{"formula": "the gas-phase ion-pair formation e⁻ + InMe2(SMe) → InMe(SMe)⁺ + CH3⁻ + e⁻", "xc": "ωB97M-V//ωB97X-D3(BJ)", "remark": "not checked against measurements", "0 K thermochemical threshold energy [eV]": 8.97}
{"formula": "isolated system of one neutral selenium atom and one neutral antimony atom", "case": "lowest electronic state found, head-on collision, by centre-of-mass energy", "xc": "scalar-relativistic ωB97M-V", "remark": "not checked against measurements", "minimum interatomic separation R_min in a collision at 1 eV [Å]": 1.877, "minimum interatomic separation R_min in a collision at 3 eV [Å]": 1.808, "minimum interatomic separation R_min in a collision at 10 eV [Å]": 1.655, "minimum interatomic separation R_min in a collision at 30 eV [Å]": 1.443, "minimum interatomic separation R_min in a collision at 100 eV [Å]": 1.160, "minimum interatomic separation R_min in a collision at 300 eV [Å]": 0.913}
{"formula": "amorphous In-Ga-Zn oxide (In:Ga:Zn = 1:1:2)", "case": "O atom (bonded to 2 In, 1 Ga and 1 Zn; 3.87 Å from the defect) at an O vacancy holding one H (charge +1; as H on metal; the missing O was bonded to 3 In and 1 Zn; nearest metals Zn at 1.9 Å, In at 2.2 Å, In at 2.3 Å, In at 2.7 Å and Zn at 3.6 Å)", "xc": "LAK on r²SCAN geometries", "remark": "such values missed their lab check; a learned potential made the glass; includes a lasting rearrangement of the glass; the sign means little, as η is near 1", "¹⁷O QCC (C_Q) [MHz]": 2.32}
{"formula": "anatase TiO2 supercell of 12 formula units with 4 Ti replaced by Al and 2 O vacancies", "case": "lowest arrangement found, stress-free, space group C2/c, the ideal anatase cell's axes a ≤ b, single domain at 0 K and fixed strain", "xc": "LDA", "remark": "the same calculation in r2SCAN+rVV10 missed its lab check", "minimum eigenvalue of the total (electronic + ionic) dielectric tensor": 13.4, "middle eigenvalue of the static dielectric tensor": 15.2, "largest principal static dielectric constant": 19.0}
{"formula": "amorphous In-Ga-Zn oxide (In:Ga:Zn = 2:1:1)", "case": "defect-free, quenched sample 6", "xc": "r²SCAN ΔSCF", "remark": "such values missed their lab check; a learned potential made the glass", "shift in the average binding-energy separation (O 1s minus In 3d) with respect to crystalline In2O3 [eV]": 0.09, "offset of the mean oxygen 1s minus gallium 2p binding-energy difference from the crystalline beta-Ga2O3 value [eV]": -0.34, "shift in the average binding-energy separation (O 1s minus Zn 2p) with respect to crystalline ZnO [eV]": -0.50}
{"formula": "amorphous SiO2 with 4.1 OH per nm²", "case": "C atom (bonded to H, O and 2 C) of intact adsorbed AlMe2(OiPr), coverage 0.69 per nm²", "xc": "r²SCAN ΔSCF on r²SCAN+rVV10 geometries", "remark": "not checked against measurements; one small patch, and a learned potential made the glass; the surface is metastable, as it has a lower form; at best metastable, as a reacted form is lower", "chemical shift of the C 1s binding energy against C with H, O and 2 C neighbours in a free dimethylaluminium isopropoxide (DMAI) molecule [eV]": 0.84, "initial-state part of the C 1s shift (relative to C bonded to H, O and 2 C in gaseous AlMe2(OiPr)) [eV]": 1.53, "final-state (screening) part of the C 1s shift (relative to C bonded to H, O and 2 C in gaseous AlMe2(OiPr)) [eV]": -0.69}
{"formula": "CH3NH(ads) → CH2NH(ads) + H(ads) on Si-terminated RhSi(011) (MnP type, axes b < a < c)", "xc": "r²SCAN+rVV10//rev-vdW-DF2", "remark": "not checked against measurements", "energy of reaction with all species adsorbed separately [eV]": 0.64}
{"formula": "outward diffusion of N at the Mo(110) surface", "case": "the most weakly bound atom of an adsorbed layer of 10.7 N atoms/nm² (6 per cell), with the others left on the surface, from its most stable site up to 2.15 Å deep to that on the surface", "xc": "r²SCAN+rVV10 on rescaled rev-vdW-DF2 geometries", "remark": "not checked against measurements; the saddle leads to a state with another adatom moved", "E_a (overall, without ZPE) [eV]": 1.74}
{"formula": "bare W(110) surface", "case": "reaction HfCp(NMe2)3 → Hf(C5H5)(NMe2)2* + NMe2* (HfCp(NMe2)3 = (cyclopentadienyl)tris(dimethylamido)hafnium) at a full inhibitor layer of isopropanol (bound by iPrOH → C3H7O* + ½ H2; 4.0 per nm²), 1.48 nm² cell", "xc": "r²SCAN+rVV10", "Bader charge of the reacting W atom at the transition state [e]": 0.21, "Bader charge of the reacting Hf atom at the transition state [e]": 2.28, "Bader charge of the reacting N atom at the transition state [e]": -1.16}
{"formula": "3C-silicon carbide", "case": "Li interstitial defect (Li_i)", "xc": "HSE06 + a hydrogenic model with r²SCAN's band mass", "remark": "a lower state may be missing; this method missed its lab check", "trap level E_t − E_v (+1/0) [eV]": 2.19, "trap depth E_c − E_t (+1/0) [eV]": 0.04}
{"formula": "Ga2O3 in the amorphous phase", "case": "O atom (bonded to 3 Ga at 1.83 to 1.89 Å), defect-free, quenched sample 4", "xc": "LAK on r²SCAN geometries", "remark": "such values missed their lab check; a learned potential made the glass", "¹⁷O QCC (C_Q) [MHz]": 6.19}
{"formula": "InGaZnO4 in the amorphous phase", "case": "O atom (bonded to 2 In and 2 Ga; to 1 In and 2 Ga without the defect; 3.77 Å from the defect) at interstitial H (charge -1; as H on metal; nearest metals Zn at 1.6 Å, Zn at 1.7 Å, In at 3.2 Å, In at 3.2 Å and Ga at 3.3 Å)", "xc": "r2SCAN", "remark": "not checked against measurements; a learned potential made the glass; usually not the lowest form at this charge; without the cell's charged background, about 0.2 eV higher per unit of positive charge; with the core hole its sign may differ", "initial-state contribution to the O 1s binding energy shift from the average over O atoms in the defect-free film [eV]": 0.01, "initial-state oxygen 1s core-electron binding energy minus that of the same atom without the defect [eV]": 0.25}
{"formula": "gas-phase dissociative ionization e⁻ + SiF(OMe) → SiF + OCH3⁺ (rearranged) + 2 e⁻", "xc": "r²SCAN-D4//ωB97X-D3(BJ)", "remark": "not checked against measurements", "0 K thermochemical threshold energy [eV]": 12.18}
{"formula": "V2H", "sg": "I41/amd", "case": "r2SCAN structure", "xc": "HSE06 + Boltzmann transport with a constant mean free path", "remark": "not checked against measurements", "transverse orbital magnetoresistance Δρ/ρ at Bλ = 100 T nm (averaged over three axes) [%]": 1.8, "transverse orbital magnetoresistance Δρ/ρ at Bλ = 1000 T nm (averaged over three axes) [%]": 42, "longitudinal orbital magnetoresistance Δρ/ρ at Bℓ = 100 T nm, averaged over three axes [%]": 0.91, "longitudinal orbital magnetoresistance Δρ/ρ at Bℓ = 1000 T nm, averaged over three axes [%]": 15}
{"formula": "SiCl2 adsorbed on bare RuAl(110)", "case": "coverage 1.00 per nm², reacted: split into SiCl (on Al and Ru) and Cl (on Al and Ru), 1 Si-Cl bond opened", "xc": "r²SCAN+rVV10", "remark": "this method missed its lab check; other products may be lower", "reactive adsorption energy from the gas (negative if exothermic) [eV]": -4.40}
{"formula": "an isolated pair of neutral Ti and Ru atoms", "case": "lowest electronic state found, head-on collision, by centre-of-mass energy", "xc": "scalar-relativistic ωB97M-V", "remark": "not checked against measurements", "minimum interatomic separation R_min in a collision at 1 eV [Å]": 1.491, "minimum interatomic separation R_min in a collision at 3 eV [Å]": 1.447, "minimum interatomic separation R_min in a collision at 10 eV [Å]": 1.347, "minimum interatomic separation R_min in a collision at 30 eV [Å]": 1.201, "minimum interatomic separation R_min in a collision at 100 eV [Å]": 0.994, "minimum interatomic separation R_min in a collision at 300 eV [Å]": 0.796}
{"formula": "C11b MoSi2(110) / 4 atomic planes of hcp Ru(0001) / C11b MoSi2(110) junction", "case": "listed from the bottom up, matched at 1:3:1 surface cells, strained by up to 2.4%, close-packed rows parallel", "xc": "RPBE", "remark": "the same calculation in r2SCAN missed its lab check; an idealized interface", "W_adh between Ru and the upper MoSi2 slab [J/m²]": 3.91}
{"formula": "SiH2I2 adsorbed on Si-terminated NbSi2(10-12)", "xc": "optB88-vdW//rev-vdW-DF2", "remark": "the same calculation in rev-vdW-DF2 missed its lab check on binding energies; an adsorbate has partly split; some starts fell apart, so it may be short-lived", "Gibbs free energy change on adsorption (harmonic) at 200 °C and 10 Pa [eV]": -0.21, "Gibbs free energy change on adsorption (harmonic) at 300 °C and 10 Pa [eV]": 0.05, "Gibbs free energy change on adsorption (harmonic) at 400 °C and 10 Pa [eV]": 0.30}
{"formula": "GaN (10-10) surface, NH2:Ga = 1:1 and H:N = 1:1 in the top layer, NH2 on Ga and H on N", "case": "reaction NH2* + H2S → SH* + NH3 (surface group's replacement), 0.99 nm² cell", "xc": "rev-vdW-DF2//r²SCAN+rVV10", "remark": "not checked against measurements", "reactant adsorption energy (negative if bound) [eV]": -0.35, "energy change on going from the separated reactants to the separated products [eV]": -0.49, "reaction energy at the most stable site found, from separated reactants to separated products [eV]": -0.65, "energy of the adsorbed products relative to the separated reactants, before desorption [eV]": -0.81, "desorption energy of the gaseous product [eV]": 0.32}
{"formula": "gas-phase dissociative electron attachment e⁻ + ZnCl(iPr-amd) → ZnCl⁻ + iPr-amd", "case": "iPr-amd: N,N'-diisopropylacetamidinato", "xc": "B2GP-PLYP-D3(BJ)//ωB97X-D3(BJ)", "remark": "not checked against measurements", "0 K thermochemical threshold energy [eV]": 1.85}
{"formula": "Si(001)-(2×1):H surface", "case": "band of the bend of SiH bonded to two Si (the higher in wavenumber of 2 such; one mode per cell) at the reacting site after the step H* + H* → H2(g) (with both atoms from the first of two neighbouring top atoms that aren't dimerised (SiH-H and SiH-H); each site atom also has an outer H), 2.4 nm² cell", "xc": "PBEsol", "remark": "the product may have lower forms", "harmonic frequency [1/cm]": 616}
{"formula": "polar orthorhombic hafnium oxide", "sg": "Pca2_1, #29", "case": "B incorporated on the Hf sublattice (BHf)", "xc": "HSE06", "shortest B–O bond length, q = -1 [Å]": 1.36, "off-centre displacement of the B atom at charge -1 [Å]": 1.24}
{"formula": "gas-phase ion-pair formation e⁻ + GeH(NMe2)2 → GeH(NMe2)⁺ + NMe2⁻ + e⁻", "xc": "PBE0-D3(BJ)//ωB97X-D3(BJ)", "remark": "not checked against measurements", "0 K thermochemical threshold energy [eV]": 9.10}
{"formula": "surface reaction CH2CH2CCCHCHC_ads → CHCH2CCCHCHC_ads + H_ads on single-crystal Ir(211)", "xc": "RPBE//rev-vdW-DF2", "E_TS − E_IS, with the adsorbed reactant as initial state [eV]": 0.31}